First-principles data

When gaseous SbCl3(NHMe2)⁻ (doublet, anion of: trichloro(dimethylamine)antimony) is calculated with ωB97X-D3(BJ), the length of the shortest bond between central Sb and ligand Cl is 2.504 Å, the max. central atom-ligand distance d(Sb-Cl) is 2.705 Å, the antimony–nitrogen distance is 2.597 Å, the Cl-Sb-Cl bond angle (min.) is 99 degrees, the largest Cl–Sb–Cl bond angle is 154 degrees and the min ∠Cl-Sb-N is 74 degrees.